Calculated properties

At the SCAN level, Zn₂TlNaF₆ in Pmm2, #25 shows a conduction-band effective mass of 0.61 m0. At the optB86b-vdW level, ordered Na₀.₅Li₀.₅Ta₀.₅Nb₀.₅O₃ in R3, #146 shows a conduction-band effective mass of 1.09 m0. According to DFT-LDA, ordered Ba₀.₅Sr₀.₅TiO₃ in P4/mmm, #123 ((110)-plane biaxial strain: +1.2%) has a conduction-band effective mass of 0.55 m0. According to SCAN, ordered WS₁.₂₅Se₀.₇₅ in Pm, #6 ((001)-plane biaxial strain: +1%) has a conduction-band effective mass of 0.42 m0. At the DFT (PBE) level, ordered SrZr₀.₅Ti₀.₅O₃ in P4/mmm, #123 (under 6 GPa) shows a conduction-band effective mass of 0.60 m0. According to PBEsol+D3, BeZn3S4 in P3m1 (+2% biaxial strain in the (11-20) plane) has a conduction-band effective mass of 0.20 m0. According to DFT (PBEsol), Ga₂InPAs₂ in I4̄m2, #119 has a conduction-band effective mass of 0.03 m0. At the DFT (PBE) level, Bi₃AsO₇ in P1̄, #2 ((001)-plane biaxial strain: +0.5%) shows a conduction-band effective mass of 0.92 m0. According to PBE+D3(BJ), ordered Ge₁.₅Si₁.₅N₄ in C2, #5 has a conduction-band effective mass of 0.37 m0. At the PW91 level, ordered W₀.₅Mo₀.₅Te₂ in P6̄m2, #187 shows a conduction-band effective mass of 0.47 m0. At the r2SCAN meta-GGA level, bismuth ferrite in R3m, #160 shows a conduction-band effective mass of 1.78 m0. According to DFT (PBE), Na2H2OS in Pm has a conduction-band effective mass of 0.39 m0. According to DFT (PBEsol), Zr₃PbBa₂O₉ in P4/mmm, #123 (under 7.5 GPa) has a conduction-band effective mass of 0.55 m0. At the PW91 level, AgNaCl₂ in P3m1, #156 shows a conduction-band effective mass of 0.40 m0. At the DFT-LDA level, AlB₇As₈ in Imm2, #44 shows a conduction-band effective mass of 0.21 m0. According to PW91, Ge2InSbTe5 in Cm (+4.5% biaxial strain in the (100) plane) (remark: doubtful: the gap is so narrow that the bands may be inverted) has a conduction-band effective mass of 0.18 m0. According to r2SCAN+D3(BJ), Cs4CdAsP in R3m has a conduction-band effective mass of 0.30 m0. At the GLLB-SC level, an atomically thin sheet of SnPbO₂ (remark: doubtful) shows a conduction-band effective mass of 1.08 m0. At the DFT (PBE) level, ordered Mg₀.₅Zn₀.₅F₂ in I4₁/amd, #141 shows a conduction-band effective mass of 0.47 m0. At the r2SCAN meta-GGA level, ordered In₀.₇₅Al₀.₂₅P in P4̄3m, #215 ((001)-plane biaxial strain: -1.2%) shows a conduction-band effective mass of 0.15 m0. According to WC, Ag2PbO2 in C2/c (-3% uniaxial strain along [100]) has a conduction-band effective mass of 0.44 m0. According to optB88-vdW, PF5 in P63/mmc has a conduction-band effective mass of 0.93 m0. According to DFT (PBEsol), ordered Ge₁.₅Sn₁.₅N₄ in R3, #146 has a conduction-band effective mass of 0.13 m0. According to DFT (PBE), TiPbSr₂O₆ in Amm2, #38 (remark: doubtful) has a conduction-band effective mass of 0.73 m0. According to DFT (PBEsol), ordered Ca₀.₅Sr₀.₅HfO₃ in P4/mmm, #123 has a conduction-band effective mass of 0.47 m0. At the DFT (PBEsol) level, potassium tetrafluorogallate in I4̄m2, #119 shows a conduction-band effective mass of 0.67 m0. According to DFT (PBE), LuLaRb₂S₄ in C2/m, #12 (remark: doubtful) has a conduction-band effective mass of 0.63 m0. According to DFT (PBEsol), LaLuSc2O6 in Pm has a conduction-band effective mass of 1.33 m0. According to WC, bismuth antimonate in I4₁/a, #88 has a conduction-band effective mass of 0.72 m0. At the PBE+D3 level, silicon carbide in P3m1, #156 (under 1.5 GPa) shows a conduction-band effective mass of 0.36 m0. When SiC (phase not stated) at ambient pressure is measured, the electron mass is 0.6 m_e. According to r2SCAN meta-GGA, α-CsPbI3 in Pm-3m has a conduction-band effective mass of 0.18 m0. At the r2SCAN meta-GGA level, NbReMo2Se8 in Imm2 shows a conduction-band effective mass of 0.66 m0.